formula; case; method; remark; result
gaseous HfCp2(OMe)2; name: bis(cyclopentadienyl)dimethoxohafnium; ωB97M-V//ωB97X-D3(BJ); "more diffuse functions might bind the anion more; the ion is at best metastable"; "contribution of hafnium 5d atomic orbitals to the molecular orbital holding the excess electron in the relaxed anion 49 %; contribution of carbon 2p atomic orbitals to the molecular orbital holding the excess electron in the relaxed anion 34 %; contribution of oxygen 2p atomic orbitals to the molecular orbital holding the excess electron in the relaxed anion 5 %; share of the attached electron's orbital in the relaxed anion not accounted for by the isolated atoms' occupied shells 7 %; √⟨r²⟩ of the excess-electron orbital at the anion's equilibrium structure 2.1 Å"
gaseous HfCp(OMe)2; name: (cyclopentadienyl)dimethoxohafnium; ωB97M-V//ωB97X-D3(BJ); "more diffuse functions might bind the anion more; the ion is at best metastable"; "contribution of hafnium 5d atomic orbitals to the molecular orbital holding the excess electron in the relaxed anion 50 %; contribution of hafnium 6s atomic orbitals to the molecular orbital holding the excess electron in the relaxed anion 32 %; contribution of carbon 2p atomic orbitals to the molecular orbital holding the excess electron in the relaxed anion 9 %; share of the attached electron's orbital in the relaxed anion not accounted for by the isolated atoms' occupied shells 8 %; √⟨r²⟩ of the excess-electron orbital at the anion's equilibrium structure 2.5 Å"
gaseous Hf(OMe)4; name: tetramethoxohafnium; ωB97M-V//ωB97X-D3(BJ); the ion is at best metastable; "contribution of hafnium 5d atomic orbitals to the molecular orbital holding the excess electron in the relaxed anion 48 %; contribution of hafnium 6s atomic orbitals to the molecular orbital holding the excess electron in the relaxed anion 35 %; contribution of oxygen 2p atomic orbitals to the molecular orbital holding the excess electron in the relaxed anion 5 %; share of the attached electron's orbital in the relaxed anion not accounted for by the isolated atoms' occupied shells 9 %; √⟨r²⟩ of the excess-electron orbital at the anion's equilibrium structure 2.1 Å"